Simulation summary

AuNb6Mo [Amm2] by GGA-PBEsol -> density of states within about 0.2 eV of the Fermi level 0.829 states/eV per atom
Nb2PtCo3 [R-3m], +2% uniaxial strain along [1-100] by WC -> density of states within about 0.2 eV of the Fermi level 1.547 states/eV per atom
PtBa4 [Pm-3m], +1.5% (001) biaxial strain by AM05 -> density of states within about 0.2 eV of the Fermi level 0.794 states/eV per atom
SnPd2Ag3 [C2], P = 5 GPa by r²SCAN -> density of states within about 0.2 eV of the Fermi level 0.313 states/eV per atom
CuNi2Ru3 [P4mm], under biaxial strain of -2.25% in the (001) plane, other dimensions fixed by GGA-PBEsol -> density of states within about 0.2 eV of the Fermi level 1.161 states/eV per atom, energy relative to the unstrained cell 24.03 meV/atom, mean in-plane stress, positive in tension -14.76 GPa
RuCo2GeSi2 [Amm2] by r²SCAN -> density of states within about 0.2 eV of the Fermi level 0.227 states/eV per atom, spin polarisation near the Fermi level 34.90 %, largest spin moment on one atom 1.036 μB
Co2SrBaO6 [P4/mmm], P4/mmm symmetry prior to optimization by AM05 -> density of states within about 0.2 eV of the Fermi level 0.713 states/eV per atom, spin polarisation near the Fermi level -74.27 %, largest spin moment on one atom 1.896 μB
Cu2PdMg4 [R-3m] by HISS -> density of states within about 0.2 eV of the Fermi level 0.312 states/eV per atom